Within r2SCAN meta-GGA, a Zn atom (bonded to 5 O; to 4 O without the defect; 3.52 Å from the defect) at interstitial H (charge +1; as a hydroxyl; nearest metals Zn at 2.5 Å, Ga at 2.5 Å, Zn at 2.5 Å, Ga at 2.7 Å and Zn at 3.0 Å) in amorphous InGaZnO4 of low density (5.53 g/cm³) (remark: not checked against measurements; a learned potential made the glass; without the cell's charged background, about 0.2 eV higher per unit of positive charge; with the core hole its sign may differ) is found to have an initial-state contribution to the Zn 1s binding energy shift from the average over Zn atoms in the defect-free film of 0.01 eV and an initial-state Zn 1s core-level binding energy shift relative to the same atom in the defect-free structure of 0.18 eV.